Calculated properties

crystal	system	theory	remark	result
reaction Co(CO)3(NO)* → Co(CO)3* + NO* on Si-terminated CoSi2(111) precovered with 3.6 CO per nm²	surface cell area 1.12 nm²	harmonic transition-state theory on rev-vdW-DF2	this method missed its lab check on clean surfaces' barriers; the path may rise further; only an estimate, as no saddle converged; may be too fast, as any rise to the separated fragments isn't counted	200 °C forward rate constant, log10(k/s⁻¹) 1.8; 300 °C forward rate constant, log10(k/s⁻¹) 3.4; 400 °C forward rate constant, log10(k/s⁻¹) 4.5; base-10 logarithm of the reaction probability per incident gas molecule at 300 °C, if not blocked by the layer -9.8
the reaction MoCp(CO)2(NO)* → MoCp(CO)(NO)* + CO* on Mo(110) precovered with 4.6 H per nm²	1.75 nm² cell	harmonic transition-state theory on optB88-vdW//rev-vdW-DF2	the same calculation in rev-vdW-DF2 missed its lab check on clean surfaces' barriers; may be too fast, as any rise to the separated fragments isn't counted	200 °C forward rate constant, log10(k/s⁻¹) 7.7; 300 °C forward rate constant, log10(k/s⁻¹) 8.7; 400 °C forward rate constant, log10(k/s⁻¹) 9.4; base-10 logarithm of the reaction probability per incident gas molecule at 300 °C, if not blocked by the layer 0.0
decomposition of surface-bound H2O to surface-bound OH and H on Ir(111) with 9.7 coadsorbed O atoms per nm²	surface cell area 1.03 nm²	harmonic transition-state theory on rev-vdW-DF2	this method missed its lab check on clean surfaces' barriers; the layer rearranges into a higher form than its reference, and a lower one may exist; the search may have missed a lower arrangement of the layer	200 °C forward rate constant, log10(k/s⁻¹) 0.7; 300 °C forward rate constant, log10(k/s⁻¹) 2.7; 400 °C forward rate constant, log10(k/s⁻¹) 4.1; log10 of the reverse reaction rate per site in s⁻¹ at unit coverages and 300 °C 10.3; base-10 logarithm of the reaction probability per incident gas molecule at 300 °C, if not blocked by the layer -10.9
reaction Ti(CH3CH(CH2)CH3)Cl3* + H* → TiCl3* + CH3CH(CH3)CH3* on Al-terminated γ-TiAl(110)	-	harmonic transition-state theory on optB88-vdW//rev-vdW-DF2	the same calculation in rev-vdW-DF2 missed its lab check on barriers; a much lower path may exist	log10 of the site-normalized forward rate constant in s⁻¹ at unit coverages, 200 °C 0.1; log10 of the site-normalized forward rate constant in s⁻¹ at unit coverages, 300 °C 2.5; log10 of the site-normalized forward rate constant in s⁻¹ at unit coverages, 400 °C 4.2; log10 of the reverse reaction rate per site in s⁻¹ at unit coverages and 300 °C 1.7
surface reaction SiH3N(C(CH3)(NCH3))(CH3)(ads) → SiH2N(C(CH3)(NCH3))(CH3)(ads) + H(ads) on CoSi(100) (Co/Si termination)	-	harmonic transition-state theory on rev-vdW-DF2	this method missed its lab check on barriers; it probably has a faster way to split	200 °C forward rate constant, log10(k/s⁻¹) 13.0; 300 °C forward rate constant, log10(k/s⁻¹) 13.1; 400 °C forward rate constant, log10(k/s⁻¹) 13.1; log10 of the reverse reaction rate per site in s⁻¹ at unit coverages and 300 °C 11.3; log10 of the fraction of gas-phase collisions with the surface that lead to reaction at 300 °C 0.0
the reaction Al(CH3)F* → AlF* + CH3* on Al/Ir-terminated IrAl(110)	-	harmonic transition-state theory on RPBE//rev-vdW-DF2	-	200 °C forward rate constant, log10(k/s⁻¹) 3.4; 300 °C forward rate constant, log10(k/s⁻¹) 5.1; 400 °C forward rate constant, log10(k/s⁻¹) 6.2; log10 of the reverse reaction rate per site in s⁻¹ at unit coverages and 300 °C 5.5
loss of one Cl atom from adsorbed SiHCl to the Cu(111) surface, leaving SiH* and Cl*	-	harmonic transition-state theory on rev-vdW-DF2	this method missed its lab check on barriers	200 °C forward rate constant, log10(k/s⁻¹) 9.5; 300 °C forward rate constant, log10(k/s⁻¹) 10.0; 400 °C forward rate constant, log10(k/s⁻¹) 10.3; log10 of the reverse reaction rate per site in s⁻¹ at unit coverages and 300 °C 9.8
hydrogen loss from adsorbed Si2H6 (Si2H6* → SiH3SiH2* + H*) on the Mo/Si-terminated (110) slab of tetragonal MoSi2	-	harmonic transition-state theory on RPBE//rev-vdW-DF2	an adsorbate has partly split; it probably has a faster way to split	200 °C forward rate constant, log10(k/s⁻¹) 4.8; 300 °C forward rate constant, log10(k/s⁻¹) 6.3; 400 °C forward rate constant, log10(k/s⁻¹) 7.3; log10 of the reverse reaction rate per site in s⁻¹ at unit coverages and 300 °C 3.9
reaction cyclo[C(CCH)CCHCHCH]* → cyclo[C(C)CCHCHCH]* + CH* on Al/Ni-terminated NiAl(110)	-	harmonic transition-state theory on r2SCAN+rVV10//rev-vdW-DF2	the same calculation in rev-vdW-DF2 missed its lab check on barriers	200 °C forward rate constant, log10(k/s⁻¹) -3.6; 300 °C forward rate constant, log10(k/s⁻¹) -0.8; 400 °C forward rate constant, log10(k/s⁻¹) 1.2; log10 of the reverse reaction rate per site in s⁻¹ at unit coverages and 300 °C 4.7
reaction H2* + F* → HF* + H* on Si-terminated C54-TiSi2(111)	-	harmonic transition-state theory on r2SCAN+rVV10//rev-vdW-DF2	the same calculation in rev-vdW-DF2 missed its lab check on barriers; DFT didn't follow the whole path	log10 of the site-normalized forward rate constant in s⁻¹ at unit coverages, 200 °C -2.5; log10 of the site-normalized forward rate constant in s⁻¹ at unit coverages, 300 °C -0.5; log10 of the site-normalized forward rate constant in s⁻¹ at unit coverages, 400 °C 0.9; log10 of the reverse reaction rate per site in s⁻¹ at unit coverages and 300 °C 8.1
the reaction CHC* → CH* + C* on Ni(111)	-	harmonic transition-state theory on r2SCAN+rVV10//rev-vdW-DF2	the same calculation in rev-vdW-DF2 missed its lab check on barriers	200 °C forward rate constant, log10(k/s⁻¹) -2.8; 300 °C forward rate constant, log10(k/s⁻¹) -0.1; 400 °C forward rate constant, log10(k/s⁻¹) 1.8; log10 of the reverse reaction rate per site in s⁻¹ at unit coverages and 300 °C 5.8
Langmuir–Hinshelwood reaction NH3* + I* → NH2* + HI* on the Si termination of IrSi(011) (axis convention b < a < c)	-	harmonic transition-state theory on rev-vdW-DF2	this method missed its lab check on barriers	log10 of the site-normalized forward rate constant in s⁻¹ at unit coverages, 200 °C -1.2; log10 of the site-normalized forward rate constant in s⁻¹ at unit coverages, 300 °C 1.3; log10 of the site-normalized forward rate constant in s⁻¹ at unit coverages, 400 °C 3.1; log10 of the reverse reaction rate per site in s⁻¹ at unit coverages and 300 °C 10.9
the reaction CH3CH(OH)CH2NCH2* → CH3CH(O)CH2NCH2* + H* on Ni-terminated δ-Ni2Si(100) (axes b < a < c)	-	harmonic transition-state theory on optB88-vdW//rev-vdW-DF2	the same calculation in rev-vdW-DF2 missed its lab check on barriers	200 °C forward rate constant, log10(k/s⁻¹) 4.0; 300 °C forward rate constant, log10(k/s⁻¹) 5.3; 400 °C forward rate constant, log10(k/s⁻¹) 6.3; log10 of the reverse reaction rate per site in s⁻¹ at unit coverages and 300 °C 0.5; log10 of the fraction of gas-phase collisions with the surface that lead to reaction at 300 °C 0.0
the reaction AlH(CH3)I* → Al(CH3)I* + H* on Al-terminated θ-CuAl2(001)	-	harmonic transition-state theory on RPBE//rev-vdW-DF2	-	200 °C forward rate constant, log10(k/s⁻¹) 8.4; 300 °C forward rate constant, log10(k/s⁻¹) 9.2; 400 °C forward rate constant, log10(k/s⁻¹) 9.9; log10 of the reverse reaction rate per site in s⁻¹ at unit coverages and 300 °C 10.3; log10 of the fraction of gas-phase collisions with the surface that lead to reaction at 300 °C 0.0
dissociation of adsorbed CH2C(C)CH2 into CH2C(C)CH* and H* on Al-terminated RuAl(100)	-	harmonic transition-state theory on optB88-vdW//rev-vdW-DF2	the same calculation in rev-vdW-DF2 missed its lab check on barriers	200 °C forward rate constant, log10(k/s⁻¹) -5.7; 300 °C forward rate constant, log10(k/s⁻¹) -2.4; 400 °C forward rate constant, log10(k/s⁻¹) -0.1; log10 of the reverse reaction rate per site in s⁻¹ at unit coverages and 300 °C 9.1
loss of one O atom from adsorbed CHCO to the Rh(211) surface, leaving CHC* and O*	-	harmonic transition-state theory on rev-vdW-DF2	this method missed its lab check on barriers	200 °C forward rate constant, log10(k/s⁻¹) -1.7; 300 °C forward rate constant, log10(k/s⁻¹) 0.9; 400 °C forward rate constant, log10(k/s⁻¹) 2.7; log10 of the reverse reaction rate per site in s⁻¹ at unit coverages and 300 °C -2.4
reaction AlH2(MeCp)* → AlH2* + (MeCp)* on Al/Sc-terminated Al3Sc(111)	-	harmonic transition-state theory on r2SCAN+rVV10//rev-vdW-DF2	the same calculation in rev-vdW-DF2 missed its lab check on barriers; DFT didn't follow the whole path	200 °C forward rate constant, log10(k/s⁻¹) 8.4; 300 °C forward rate constant, log10(k/s⁻¹) 9.2; 400 °C forward rate constant, log10(k/s⁻¹) 9.7; log10 of the reverse reaction rate per site in s⁻¹ at unit coverages and 300 °C 2.8; log10 of the fraction of gas-phase collisions with the surface that lead to reaction at 300 °C 0.0
decomposition of surface-bound RuO2 to surface-bound RuO and O on Ru(0001) with 5.9 coadsorbed I atoms per nm²	surface cell area 1.02 nm²	harmonic transition-state theory on RPBE//rev-vdW-DF2	the barrier may be too high, as the path starts above the reactants' lowest state	200 °C forward rate constant, log10(k/s⁻¹) 8.0; 300 °C forward rate constant, log10(k/s⁻¹) 8.8; 400 °C forward rate constant, log10(k/s⁻¹) 9.4; log10 of the reverse reaction rate per site in s⁻¹ at unit coverages and 300 °C 4.0
reaction Ti(N(CH3)2)(NH3)(Cp)* → Ti(HN(CH3)2)(NH2)(Cp)* on N/Ti-terminated TiN(100)	-	harmonic transition-state theory on rev-vdW-DF2	this method missed its lab check on barriers; further bonds break past the saddle	200 °C forward rate constant, log10(k/s⁻¹) 2.6; 300 °C forward rate constant, log10(k/s⁻¹) 4.3; 400 °C forward rate constant, log10(k/s⁻¹) 5.5; log10 kr (s⁻¹) for the reverse reaction at 300 °C 4.5
splitting of surface-bound BC into surface-bound B and C atoms on (10-12)-oriented, Si-terminated TaSi2	-	harmonic transition-state theory on rev-vdW-DF2	this method missed its lab check on barriers	200 °C forward rate constant, log10(k/s⁻¹) -3.2; 300 °C forward rate constant, log10(k/s⁻¹) -0.4; 400 °C forward rate constant, log10(k/s⁻¹) 1.6
N(CH3)2* → CH3NCH2* + H* on Si-terminated TiSi(210) (b < c < a)	-	harmonic transition-state theory on r2SCAN+rVV10//rev-vdW-DF2	the same calculation in rev-vdW-DF2 missed its lab check on barriers	200 °C forward rate constant, log10(k/s⁻¹) 3.1; 300 °C forward rate constant, log10(k/s⁻¹) 4.8; 400 °C forward rate constant, log10(k/s⁻¹) 6.0; log10 of the reverse reaction rate per site in s⁻¹ at unit coverages and 300 °C 5.4
SiClI(ads) → SiI(ads) + Cl(ads) on Si-terminated tetragonal WSi2(112)	-	harmonic transition-state theory on optB88-vdW//rev-vdW-DF2	the same calculation in rev-vdW-DF2 missed its lab check on barriers	200 °C forward rate constant, log10(k/s⁻¹) 9.1; 300 °C forward rate constant, log10(k/s⁻¹) 9.7; 400 °C forward rate constant, log10(k/s⁻¹) 10.1; log10 of the reverse reaction rate per site in s⁻¹ at unit coverages and 300 °C 7.0
reaction ring-C6* → chain-C6* on Si-terminated PtSi(011) (axes b < a < c)	chain-C6: a chain of bare carbon atoms, ring-C6: a ring of bare carbon atoms	harmonic transition-state theory on r2SCAN+rVV10//rev-vdW-DF2	the same calculation in rev-vdW-DF2 missed its lab check on barriers; the surface itself rearranges	200 °C forward rate constant, log10(k/s⁻¹) 9.7; 300 °C forward rate constant, log10(k/s⁻¹) 10.3; 400 °C forward rate constant, log10(k/s⁻¹) 10.8; log10 kr (s⁻¹) for the reverse reaction at 300 °C -1.9
CH3N(CH2)CH3* dissociation to N(CH3)2* + CH2* on Al3Ta(110)-Al	-	harmonic transition-state theory on RPBE//rev-vdW-DF2	-	200 °C forward rate constant, log10(k/s⁻¹) -1.3; 300 °C forward rate constant, log10(k/s⁻¹) 1.4; 400 °C forward rate constant, log10(k/s⁻¹) 3.3; log10 of the reverse reaction rate per site in s⁻¹ at unit coverages and 300 °C -3.2